First-principles data

We ran LAK ΔSCF on r²SCAN geometries on an O atom (neighbours Zn at 1.96 Å (which has 4 O), Zn at 2.03 Å (4 O), In at 2.19 Å (6 O), In at 2.23 Å (6 O); 2.58 Å from the defect) at an O vacancy (charge +2; the missing O was bonded to 1 Ga and 2 Zn; nearest metals Zn at 2.2 Å, Ga at 2.5 Å, Zn at 2.8 Å, Ga at 3.1 Å and Ga at 3.5 Å) in amorphous InGaZnO4 (remark: not checked against measurements; a learned potential made the glass; without the cell's charged background, about 0.2 eV higher per unit of positive charge) and found that its O 1s binding energy relative to the average for oxygen in the defect-free film is -0.14 eV.